With hybrid DFT (HSE06), we obtain for low-density amorphous InGaZnO<sub>4</sub> (4.75 g/cm³) with one O atom replaced by N (n-type limit (E<sub>F</sub> at the CBM), chemical potentials set by ½N<sub>2</sub> and ½O<sub>2</sub>, original first shell of the O site: Ga at 1.86 Å, Zn at 1.96, 2.00 and 2.07 Å) (remark: a learned potential made the glass; not checked against measurements, and a related check on crystals missed; a single hole may be bound too weakly; one site in one model) a ΔE<sub>f</sub> (charge 0) of 5.04 eV.